Computed values

Task: estimate the r2SCAN on r2SCAN+rVV10 geometries result for the reaction Si-O + HCl → Si-Cl + H-O of one molecule with one Si-O bond in BPSG (Si28B6P4O75 model, Si:B:P = 14:3:2) (at one 1.61 Å bond picked as typical, with the attacked Si bonded to 4 O, and the leaving O to 2 Si at an angle of 150° to the bond) (remark: barely checked against measurements; the glass is a bond-switching model; probably about 0.2 eV too low, to judge by coupled cluster on molecules).
Answer: transition state energy ETS (referenced to the free gas and pristine glass) 1.86 eV and reaction barrier measured from the molecule's most stable state beside the bond 1.97 eV

Q: What does PBE0-D3(BJ) on r2SCAN+rVV10 geometries give for the reaction Si-O + H2 → Si-H + H-O of one molecule with one Si-O bond in normal-density amorphous SiO2 generated by bond switching (at one 1.62 Å bond picked as typical, with the attacked Si bonded to 4 O, and the leaving O to 2 Si at an angle of 127° to the bond) (remark: barely checked against measurements; the glass is a bond-switching model; probably about 0.2 eV too low, to judge by coupled cluster on molecules)?
A: The transition state energy ETS (referenced to the free gas and pristine glass) is 2.63 eV and the reaction barrier measured from the molecule's most stable state beside the bond is 2.67 eV.

Q: What does r2SCAN on r2SCAN+rVV10 geometries give for the reaction Se-Se + HBr → Se-Br + H-Se of one molecule with one Se-Se bond in amorphous GeSe2 (at one 2.41 Å bond picked for a low transition state, with the attacked Se bonded to 1 Ge and 1 Se, and the leaving Se to 1 Ge and 1 Se at an angle of 86° to the bond) (remark: barely checked against measurements; a learned potential made the glass; probably about 0.2 eV too low, to judge by coupled cluster on molecules)?
A: The transition state energy ETS (referenced to the free gas and pristine glass) is 1.05 eV and the reaction barrier measured from the molecule's most stable state beside the bond is 1.04 eV.